According to our DFT code (r2SCAN), WS$_{2}$ with a MoS$_{2}$ content of 20% and niobium doping of 10^20.6 cm⁻³, for a growth temperature of 700 °C and an anion share of 0.8 (remark: in holes, at the solubility limit) has a common logarithm of the doping limit per cubic centimetre of 20.60. According to r2SCAN+rVV10, Pd$_{2}$Ag$_{7}$ (No. 162) has a formation energy per atom of -0.05 eV per atom. According to learned potential, on a structure that it relaxed and DFT didn't, the (112) surface of DyCuAs2 (P4/nmm) has a MLIP adsorption energy of H (MLIP-relaxed structure, no DFT relaxation) of -0.30 eV, a MLIP adsorption energy of CH$_{3}$ at the MLIP-relaxed geometry, without DFT relaxation of 0.72 eV and an E$_{ads}$(H) − E$_{ads}$(CH$_{3}$) (ML potential energies and geometry, not DFT-relaxed) of -1.02 eV. According to TASK, tetragonal yttrium oxyfluoride (No. 129) has a calculated offset of the lowest direct gap above the band gap from the TASK meta-GGA of 0.17 eV. At the the study of adsorption in HSE06+D4 (starting from r2SCAN's structures) level, the (100) surface plane of La$_{2}$Pr$_{2}$O$_{4}$Se$_{3}$ (No. 38) shows a H adsorption energy (HSE06+D4) of 0.06 eV. At the HSE06 level, Na$_{2}$PdAs$_{2}$ (No. 63) shows a calculated minimum vertical gap between the valence and conduction bands of 1.05 eV. At the VASP (PBE, full mesh) level, Te in a 15 µm thick Si layer doped to 1 × 10¹⁴ cm⁻³ shows a position of the last level below the conduction band minimum (CBM) of 0.352 eV and a dark current density (log10) of -16.3 A/cm². At the DFT code (PBEsol) level, BN: monolayer hexagonal BN with 1 B, 1 F and 1 O added, and 2 N removed, structure 1c9273 shows an energy change from the start of -0.38 eV. According to our DFT code (PBE), Pt-covered Ir(111) held at 250 °C under 10000 Pa has a min. ΔE$_{ex}$ with the 2nd layer of 0.48 eV, an activation energy of the reaction between O and H atoms of 0.85 eV, an E$_{act}$ for OH + H of 0.25 eV and a decimal logarithm of the time required for cleaning, in s of -4.40. According to r2SCAN, the (112) surface of BaAuSi (Immm) has a surface energy per unit area of 0.60 J m⁻². At the PBE level, ThV$_{2}$Ge$_{2}$C (No. 123) shows a formation energy per atom of -0.57 eV per atom. According to an independent-particle absorption spectrum (r2SCAN, shifted to HSE06's gap), RbKBi2O6 (R3) (gap: HSE06, wavelength: 589, thickness: 500) has a calculated blueshift of the optical absorption onset from the electronic band gap of 0.27 eV, a n(589 nm) of 2.06 and a birefringence (λ = 589 nm) of 0.098.